{"compound": "B at the (20-21)[1-210] symmetric tilt grain boundary in hcp Ru", "system": "one solute atom per 0.72 nm²", "method": "r2SCAN", "remark": "not checked against measurements; the host has moments that may be an artifact", "solute energy at the most stable free-surface site on either side of the fracture, relative to interstitial solution in bulk Ru (negative = segregates) [eV]": -2.15}